Computed values

rev-vdW-DF2 predicts that Sc₃RhGaAl₂SnGe (Ima2, orthorhombic) (remark: doubtful: it includes the strain energy of another functional's geometry) has an energy relative to the Pm order of 1.940 meV/atom.

PBEsol+D3(BJ) predicts that CsTlIn2ICl3 (Cm) (remark: doubtful: it includes the strain energy of another functional's geometry) has an energy relative to the Pm order of -17.29 meV/atom.

HSE predicts that Na₂MgZrSeS₃ (P1, triclinic) has an energy relative to the Pm order of -4.349 meV/atom.

HSE12s gives Fe₂S₃N (Cc, monoclinic) (remark: doubtful: it includes the strain energy of another functional's geometry) an energy relative to the Pm order of 39.84 meV/atom.

HSE predicts that CaLa₃Pt₂Si₂ (P1, triclinic) (remark: doubtful: it includes the strain energy of another functional's geometry) has an energy relative to the Pm order of 3.852 meV/atom.